Simulation summary

| crystal | symmetry | system | functional | remark | result |
|---|---|---|---|---|---|
| CGeSi | #8 | substitutional boron impurity at the carbon site (site 1 of 2), substitution level 1/12 | r²SCAN+D3(BJ)-ATM | - | substitution energy E_sub -1.28 eV |
| AsB5P2Sb2 | #160 | (11-20) face, d_slab = 3.4 Å | hybrid DFT (HSE06) | - | calculated E_g^dir 2.071 eV |
| Ag2Ga2SSe3 | #5 | - | hybrid DFT (HSE06) | - | shortest interatomic distance 2.308 angstrom |
| As3Pd2Sr3 | #63 | (010) face, d_slab = 11.2 Å | DFT (PBEsol) | - | surface energy 0.64 J m⁻² |
| Cl3Pu | #176 | (0001) face, d_slab = 8.3 Å | LDA+U | doubtful | electronic DOS in a window of about ±0.2 eV centered on the Fermi energy 0.614 states/eV per atom; spin polarization around the Fermi energy 100 % |
| BaGa2Pt2 | - | (100) thin film, thickness: approx. 9 Å | hybrid DFT (HSE06) | - | calculated band gap 0.00 eV |
| CuLaNi3 | #74 | neutral nickel vacancy (6-fold site), 30-atom supercell | DFT (r2SCAN) | - | mean outward relaxation of the nearest neighbours around the defect -0.053 angstrom; largest displacement of a host atom 0.116 angstrom |
| Ge3La2Pt | #25 | substitutional potassium impurity at the lanthanum site (next to 8 Ge and 4 Pt), substitution level 1/8 | DFT (r2SCAN) | - | unit cell dimension a 4.366 angstrom; lattice parameter b 4.407 angstrom; length of lattice vector c 7.333 angstrom; average nearest-neighbor distance at the 12-coordinate dopant site 3.357 angstrom; lattice volume change on a per-atom basis 0.918 % |
| Br6KMgSb | #149 | - | hybrid DFT (HSE06) | - | V/N 35.7 Å³/atom |
| Fe3Li4NbO12 | #3 | - | DFT-LDA | not the ground state | largest single-site spin moment (m_max) 2.128 Bohr magnetons |
| K2MnH6 | Fm-3m | (110) surface, 11.4 Å film | MS0 | - | net magnetization 0.33 μ_B/atom |
| AlCLaY2 | #10 | substitutional barium impurity at the lanthanum site, substitution level 1/6 | WC | - | electronic DOS in a window of about ±0.4 eV centered on the Fermi energy 0.667 states/eV per atom |
| Ir7Ni | Fm-3m | Pt substituting for Ni, 1 in 4 | PBEsol+DMFT | - | largest long-lived d-shell local moment in the paramagnetic state 0.269 Bohr magnetons; largest instantaneous d-electron local moment 1.078 Bohr magnetons |
| Co3Zn | #166 | (11-20) face, d_slab = 3.8 Å | DFT (r2SCAN) | - | net magnetization 1.42 μ_B/atom |
| CHf2N2V | #156 | substitutional tantalum impurity at the hafnium site (next to 6 N), substitution level 1/8 | PBEsol+DMFT | doubtful: the cells may differ in a second way, such as a distortion that only some of them made, so their differences needn't come from the stated change | largest long-lived d-shell local moment in the paramagnetic state 0.444 Bohr magnetons; largest instantaneous d-electron local moment 1.819 Bohr magnetons |
| HfO4Zr | #141 | (110) face, d_slab = 5.3 Å | DFT (PBEsol) | - | electron affinity 2.06 eV |